Calculated properties

r²SCAN predicts that Bi1 Ir1 Mg2 (P4/mmm, No. 123) has a calculated SOC-corrected band gap of 0.00 eV.